Calculated properties

crystal; symmetry; system; method; result; lab value
GeSi5N8; I-4; -3% biaxial strain in the (001) plane; DFT (PBE); "a 6.340 Å; c 6.800 Å; theoretical density 3.950 g/cm3; average nearest-neighbor distance 1.741 Å; min. N–1NN distance 1.722 Å; maximum first-shell N–neighbour separation r_max 1.835 Å"; -
CuNiMn₂Sb₂; No. 160; -; DFT (PBEsol); "a 4.177 Å; c 20.48 Å; theoretical density 7.655 g/cm3; average nearest-neighbor distance 2.529 Å; min. Sb–1NN distance 2.521 Å; maximum first-shell Sb–neighbour separation r_max 2.951 Å"; -
MoTaS₂Se₂; No. 187; -; PBE+D3(BJ); "a 3.285 Å; c 12.35 Å; theoretical density 7.182 g/cm3; average nearest-neighbor distance 2.500 Å; min. Mo–1NN distance 2.432 Å; maximum first-shell Mo–neighbour separation r_max 2.432 Å"; -
β-SnSe; -; +1.6% biaxial strain in the (010) plane; rev-vdW-DF2; "a 4.332 Å; b lattice parameter 11.72 Å; c 4.342 Å; theoretical density 5.958 g/cm3; average nearest-neighbor distance 2.729 Å; min. Sn–1NN distance 2.729 Å"; unstrained SnSe (orthorhombic, Pnma): density 6.18 g/cm³